First-principles data

Q: What does PBEsol give for a neutral Fe vacancy in FeRh2Al3 [P4/mmm] (24-atom cell, from the pure elements)?
A: The E_form is 1.06 eV.

Q: What does r2SCAN give for a neutral germanium vacancy defect (Vac_Ge) (site 7 of 7) in CGe₇ [Imm2] (32-atom simulation cell, Ge-rich chemical potentials) (remark: doubtful)?
A: The E_form is 1.47 eV.

Task: estimate the r2SCAN result for neutral antisite manganese on the cobalt sublattice (Mn_Co) in CoMn₂V₃ [P4/mmm] (pure-element reservoirs, 24-atom supercell) (remark: doubtful).
Answer: E_form -0.62 eV

Task: estimate the r2SCAN result for a neutral Ba interstitial in BaGeOsO6 [P312] (27-atom cell, from the pure elements).
Answer: E_form -1.31 eV

Q: What does PBEsol give for a neutral Nb vacancy (site 2 of 7) in Ta3Nb13 [Amm2] (32-atom cell, Ta-rich)?
A: The E_form is 2.83 eV.

Q: What does LDA give for a neutral nitrogen vacancy defect (Vac_N) in Al₂InNP₂ [I4̄m2] (pure-element reservoirs, 30-atom supercell) (remark: doubtful: it includes the strain energy of another functional's geometry)?
A: The E_form is 3.15 eV.

Q: What does SOGGA give for a neutral titanium vacancy defect (Vac_Ti) in Mg₆TiY [P4/mmm] (pure-element reservoirs, 32-atom supercell) (remark: doubtful: it includes the strain energy of another functional's geometry)?
A: The E_form is 0.44 eV.

Q: What does r²SCAN+SOC give for neutral antisite selenium on the arsenic sublattice (Se_As) in As₂Se₃SiY₆ [C2/m] (pure-element reservoirs, 36-atom supercell) (remark: doubtful: it includes the strain energy of another functional's geometry)?
A: The E_form is -0.38 eV.

Q: What does r2SCAN give for a neutral mercury vacancy defect (Vac_Hg) in ordered Hg₀.₂Zn₀.₈S [I4̄] (pure-element reservoirs, 40-atom supercell)?
A: The E_form is 3.15 eV.

Task: estimate the MACE-MPA-0+D3(BJ) (machine-learned potential) result for a neutral H interstitial in Na2SrPbCl6 [R3] (40-atom cell, from the pure elements).
Answer: E_form 1.33 eV

Q: What does r2SCAN give for a neutral niobium vacancy defect (Vac_Nb) in ordered Ta₁.₅Nb₁.₅Pt [R32] (pure-element reservoirs, 32-atom supercell)?
A: The E_form is 2.40 eV.

Q: What does rVV10 give for neutral antisite sulfur on the tellurium sublattice (S_Te) (site 2 of 2) in STe [P2₁2₁2₁] (32-atom simulation cell, S-rich chemical potentials)?
A: The E_form is -0.13 eV.

Q: What does LDA give for a neutral lead vacancy defect (Vac_Pb) in PbTe₂ [Pa3̄] (24-atom simulation cell, Pb-rich chemical potentials)?
A: The E_form is 1.54 eV.

Task: estimate the HSE06+D3(BJ) result for a neutral hydrogen interstitial defect (Hᵢ) in Se₁₀Sn₄Ti [P3̄m1] (pure-element reservoirs, 45-atom supercell) (remark: doubtful: it includes the strain energy of another functional's geometry).
Answer: E_form 0.87 eV

Q: What does r2SCAN give for neutral antisite hafnium on the tantalum sublattice (Hf_Ta) in B₄HfTa [P6/mmm] (pure-element reservoirs, 54-atom supercell)?
A: The E_form is -1.17 eV.

Q: What does PBEsol give for a neutral Si vacancy (site 1 of 3) in Ca4Au5Si3 [Cm] (36-atom cell, from the pure elements)?
A: The E_form is 1.58 eV.

Q: What does PBEsol give for a neutral Sn vacancy in Y5Ni2Sn [Fmmm] (32-atom cell, from the pure elements)?
A: The E_form is 2.84 eV.

Q: What does PBEsol give for neutral antisite rhodium on the magnesium sublattice (Rh_Mg) in InMg₃Rh₃ [R3̄m] (pure-element reservoirs, 28-atom supercell)?
A: The E_form is 1.91 eV.

Q: What does PET-OMat-S (machine-learned potential) give for a neutral hydrogen interstitial defect (Hᵢ) in AsMnRu₂ [Fm3̄m] (pure-element reservoirs, 32-atom supercell)?
A: The E_form is 1.07 eV.

Task: estimate the HSE06 result for a neutral selenium vacancy defect (Vac_Se) (site 4 of 5) in Be₂Se₅Zn₃ [R3m] (pure-element reservoirs, 40-atom supercell).
Answer: E_form 5.28 eV

Task: estimate the HSE06 result for neutral antisite copper on the zirconium sublattice (Cu_Zr) in CuGaZr₄ [I422] (pure-element reservoirs, 24-atom supercell) (remark: doubtful: it includes the strain energy of another functional's geometry).
Answer: E_form 1.37 eV

Task: estimate the r2SCAN result for a neutral oxygen vacancy defect (Vac_O) in Cd₂ORb₂Se₂ [C2/m] (pure-element reservoirs, 28-atom supercell).
Answer: E_form 2.91 eV

Q: What does r2SCAN give for a neutral tungsten vacancy defect (Vac_W) in AgPt₆W [P4/mmm] (pure-element reservoirs, 32-atom supercell)?
A: The E_form is 1.74 eV.

Q: What does r2SCAN give for neutral antisite zinc on the mercury sublattice (Zn_Hg) (site 1 of 2) in HgS₃Zn₂ [R3] (pure-element reservoirs, 24-atom supercell)?
A: The E_form is -1.63 eV.